Simulation summary

Task: estimate the r²SCAN+rVV10 with HSE06 band edges result for the point defect Mn_i in ordered AlSb0.5As0.5 (space group P-4m2) (alloy with ordered site occupancies) (remark: a lower state may be missing; spin-orbit coupling matters here, and is left out; less sure for a partly filled d or f shell).
Answer: charge-state transition level (+2/+1) referenced to the VBM 0.75 eV and charge-state transition level (+2/+1) under the CBM 0.58 eV

Task: estimate the binary-encounter-Bethe (BEB) theory on G0W0 levels//ωB97X-D3(BJ) result for gaseous Hf(OEt)4 (name: tetraethoxohafnium) (remark: not checked against measurements).
Answer: k_ion (Maxwellian electrons, k_BT = 2 eV) 7.2e-16 m³/s, k_ion (Maxwellian electrons, k_BT = 3 eV) 6.3e-15 m³/s, k_ion (Maxwellian electrons, k_BT = 5 eV) 4.3e-14 m³/s and k_ion (Maxwellian electrons, k_BT = 10 eV) 2.3e-13 m³/s

Q: What does DD-PBE0 on HSE06 geometries give for In on Hf's site next to Ta on Hf's site in monoclinic HfO2 (space group P21/c) (charge +1, spin 1/2, about C1 symmetry, nucleus: Hf with 7 O at 2.03 to 2.20 Å, 2.14 Å from the atom with the most spin) (remark: the isotropic part lacks core polarization)?
A: The ¹⁷⁷Hf Fermi contact hyperfine interaction is -18.4 MHz and the dipolar ¹⁷⁷Hf hyperfine coupling constant T (A∥ = a_iso + 2T) is -0.74 MHz.

Task: estimate the DFT-PBEsol result for the band of the C-C stretch of CH3 bonded to C (mixed with the rock of CH3 bonded to C; the 2nd highest in wavenumber of 3 such; one mode per cell) at the reacting site after the step O-H* + Mo(NtBu)2(NMe2)2 → O-Mo(NtBu)2(NMe2)* + HNMe2 on α-cristobalite SiO2(101) with a single-silanol density of 4.9 nm⁻² (1.6 nm² surface cell) (remark: not checked against measurements; the product may have lower forms).
Answer: IR band intensity per simulation cell (electric field along the surface normal) 15 km/mol

Q: What does PBE0-D3(BJ)/SMD//B3LYP-D4 with 12 explicit outer waters give for the formation of [Zr(C3H4O3)(H2O)6]²⁺ from [Zr(OH)2(H2O)6]²⁺ and C3H6O3 with release of 2 H2O in aqueous solution (ligand, in any protonation state: L-lactate) (remark: not checked against measurements, and ωB97M-V/SMD's mean absolute error on binding constants is 2.5 log units)?
A: The log_10 K (25 °C) is 8.9.

Task: estimate the DFT (r2SCAN) result for GaSb (F-43m) with Si on 1.56% of the Ga sites (2.7×10²⁰ cm⁻³) (periodic array of neutral dopants, at the undoped r2SCAN+rVV10 lattice, no spin-orbit coupling) (remark: not checked against measurements; the sampled k-points may miss some valleys).
Answer: Fermi energy above the conduction band edge for jellium doping of the pure host to the same electron density 0.422 eV

Q: What does hybrid DFT (HSE06) give for the Sc_Si–V_Si complex in 4H-silicon carbide (Si(k) and Si(k) sites, total magnetization 1 μ_B (q = 0) and 2 μ_B (q = -1)) (remark: the same atoms are lower as another defect; the spin is unsure; may be a broken-symmetry spin state; such values missed their lab check)?
A: The Franck–Condon relaxation energy in charge state 0 after a vertical transition from charge state -1 is 0.44 eV, the Huang–Rhys factor S for relaxation in charge state 0 from the geometry of charge state -1 is 6.5, the effective harmonic phonon energy of the q = 0 potential energy curve in the 0/-1 configuration coordinate diagram is 60 meV, the Franck–Condon relaxation energy in charge state -1 after a vertical transition from charge state 0 is 0.37 eV, the Huang–Rhys factor S for relaxation in charge state -1 from the geometry of charge state 0 is 5.9 and the effective harmonic phonon energy of the q = -1 potential energy curve in the 0/-1 configuration coordinate diagram is 54 meV.

Q: What does r²SCAN on HSE06 geometries give for the W_Hf–V_Hf complex in ordered Hf0.5Zr0.5O2 (space group Pc) (polar orthorhombic phase, Hf and Zr in alternate (001) planes, charge -3, spin 1/2, about C1 symmetry, nucleus: Zr with 7 O at 2.03 to 2.26 Å, 3.42 Å from the atom with the most spin)?
A: The Voronoi spin population of the atom is 0.010 electrons.